When SnSi4C2Ge3 (Cm) (+1% uniaxial strain along [001]) is calculated with SevenNet-l3i5 (machine-learned potential), the energy relative to the unstrained cell is 0.684 meV/atom and the uniaxial stress, positive in tension is 1.235 GPa.
When Hf3ZrS5Se3 (Cm) (-1% biaxial strain in the (100) plane) is calculated with PET-OMat-S+D3(BJ) (machine-learned potential), the energy relative to the unstrained cell is 2.261 meV/atom and the mean in-plane stress, positive in tension is -1.567 GPa.
We ran PET-OMat-S (machine-learned potential) on CdZn2O3 (Cm) (+3.6% biaxial strain parallel to (001), zero out-of-plane strain) and found that its energy relative to the unstrained cell is 25.35 meV/atom and its mean in-plane stress, positive in tension is 7.565 GPa.
When cubic antiperovskite Na3OCl ((001) biaxial strain, ε = -1%) is calculated with DFT (LDA), the energy relative to the unstrained cell is 1.259 meV/atom and the mean in-plane stress, positive in tension is -1.075 GPa.
We ran PET-MAD-S 1.6 (machine-learned potential) on Ni2AuSn (Cmcm) (+2.4% uniaxial deformation along [100], cell otherwise fixed) and found that its energy relative to the unstrained cell is 3.669 meV/atom and its uniaxial stress, positive in tension is 3.270 GPa.
We ran PBEsol+D3(BJ) on In2Ga2PAs2Sb (Pmm2) (-1.6% [001] uniaxial strain) and found that its energy relative to the unstrained cell is 1.139 meV/atom and its uniaxial stress, positive in tension is -0.821 GPa.
We ran DFT (LDA) on orthorhombic stannous selenide (Pnma) ((100) biaxial strain, ε = -2.4%) and found that its energy relative to the unstrained cell is 9.130 meV/atom and its mean in-plane stress, positive in tension is -2.196 GPa.
We ran PET-OMAD-S (machine-learned potential) on AlCu (R-3m) (+1.5% uniaxial strain along [0001]) and found that its energy relative to the unstrained cell is 2.714 meV/atom and its uniaxial stress, positive in tension is 4.018 GPa.
We ran DFT (LDA) on WCrSi4 (Cmmm) (-0.8% biaxial strain in the (001) plane) (remark: doubtful) and found that its energy relative to the unstrained cell is 2.981 meV/atom.
We ran SevenNet-l3i5 (machine-learned potential) on DyLaNi2C4 (Amm2) (+2.4% biaxial strain in the (001) plane, other dimensions held) and found that its energy relative to the unstrained cell is 14.38 meV/atom and its mean in-plane stress, positive in tension is 6.954 GPa.
We ran DFT-PBEsol on InAlAs2 (P3m1) (+3.6% uniaxial strain along [0001]) and found that its energy relative to the unstrained cell is 11.34 meV/atom and its uniaxial stress, positive in tension is 3.962 GPa.
We ran SevenNet-0 (machine-learned potential) on Hf2ZrMoC4 (C2/m) (+4.5% shear, axes [100] and [010]) and found that its energy relative to the unstrained cell is 13.51 meV/atom and its shear stress is 8.002 GPa.
When BaSrNb2O6 (P4/mmm) (-2.25% biaxial strain parallel to (001), zero out-of-plane strain) is calculated with DFT-PBEsol (remark: doubtful), the energy relative to the unstrained cell is 21.11 meV/atom.
We ran GFN1-xTB (tight binding) on GeSi3C3Sn (P3m1) ((0001) biaxial strain, ε = +1.5%) and found that its energy relative to the unstrained cell is 4.247 meV/atom and its mean in-plane stress, positive in tension is 3.822 GPa.
When a nanosheet of carbon (under an in-plane biaxial strain of -1.2%) is calculated with AIREBO (force field), the energy relative to the unstrained cell is 10.41 meV/atom and the mean in-plane stress, positive in tension is -5.672 N/m.
When L12 Ni3Mn ((111) biaxial strain, ε = -1%) is calculated with MACE-MPA-0 (machine-learned potential), the energy relative to the unstrained cell is 2.974 meV/atom and the mean in-plane stress, positive in tension is -4.262 GPa.
When BaSrTi2O6 (R3m) (-3% biaxial strain in the (0001) plane, other dimensions held) is calculated with rigid-ion Morse (force field) (remark: doubtful), the energy relative to the unstrained cell is 31.65 meV/atom and the mean in-plane stress, positive in tension is -14.63 GPa.
We ran CHGNet 0.3.0 (machine-learned potential) on ZrTi3NbN5 (I4mm) (-1.2% biaxial strain in the (001) plane) and found that its energy relative to the unstrained cell is 3.011 meV/atom and its mean in-plane stress, positive in tension is -4.178 GPa.
We ran PET-OMat-S (machine-learned potential) on Ag3Cu2NiSn2 (Amm2) ((010) biaxial strain, ε = -2.25%) and found that its energy relative to the unstrained cell is 6.082 meV/atom and its mean in-plane stress, positive in tension is -2.496 GPa.
We ran Stillinger-Weber (force field) on Cd2Zn3S3Se2 (R3m) ((0001) biaxial strain, ε = -0.8%) and found that its energy relative to the unstrained cell is 1.263 meV/atom and its mean in-plane stress, positive in tension is -1.107 GPa.
When YReRu2Si2 (Cmmm) (+1% [100] uniaxial strain) is calculated with DFT-PBE, the energy relative to the unstrained cell is 1.158 meV/atom and the uniaxial stress, positive in tension is 2.457 GPa.
We ran MACE-MPA-0+D3(BJ) (machine-learned potential) on SnSb2O6 (R3) (+1% uniaxial strain along [11-20]) and found that its energy relative to the unstrained cell is -0.167 meV/atom and its uniaxial stress, positive in tension is -0.140 GPa.
When InGa4P3As2 (R3m) (+1% uniaxial strain along [0001]) is calculated with DFT-PBE, the energy relative to the unstrained cell is 0.921 meV/atom and the uniaxial stress, positive in tension is 1.294 GPa.
We ran MACE-MPA-0 (machine-learned potential) on In2AlNSb2 (I-4m2) ((001) biaxial strain, ε = -3%) and found that its energy relative to the unstrained cell is 7.808 meV/atom and its mean in-plane stress, positive in tension is -1.524 GPa.
We ran PET-OMat-S (machine-learned potential) on Si3C2Ge (Imm2) ((001) biaxial strain, ε = -3%) and found that its energy relative to the unstrained cell is 20.07 meV/atom and its mean in-plane stress, positive in tension is -8.211 GPa.
We ran PET-OMat-S (machine-learned potential) on zinc blende manganese mononitride ((110) biaxial strain, ε = -1%) and found that its energy relative to the unstrained cell is 1.143 meV/atom and its mean in-plane stress, positive in tension is -2.234 GPa.
When Ta2WPtSi4 (Pm) (-0.75% uniaxial strain along [010]) is calculated with PET-OMAD-S (machine-learned potential), the energy relative to the unstrained cell is 0.319 meV/atom and the uniaxial stress, positive in tension is -1.001 GPa.
We ran DFT-r2SCAN on NbSb2 (C2/m) (-1.2% biaxial strain in the (010) plane) and found that its energy relative to the unstrained cell is 4.911 meV/atom and its mean in-plane stress, positive in tension is -2.782 GPa.
We ran SevenNet-l3i5 (machine-learned potential) on GaAl2F9 (P4/mmm) (-0.5% [110] uniaxial strain) and found that its energy relative to the unstrained cell is 0.143 meV/atom and its uniaxial stress, positive in tension is -0.724 GPa.
We ran PET-MAD-S 1.6 (machine-learned potential) on W5Ge3 (P63/mcm) ((0001) biaxial strain, ε = +2.25%) and found that its energy relative to the unstrained cell is 20.88 meV/atom and its mean in-plane stress, positive in tension is 9.126 GPa.
When a sheet of Sb2SeTe2 (+3% biaxial strain in its plane) is calculated with DFT-PBEsol, the energy relative to the unstrained cell is 12.36 meV/atom and the mean in-plane stress, positive in tension is 2.227 N/m.
When GaAlP2 (Cm) ((010) biaxial strain, ε = +2%) is calculated with DFT-PBE, the energy relative to the unstrained cell is 8.519 meV/atom and the mean in-plane stress, positive in tension is 3.287 GPa.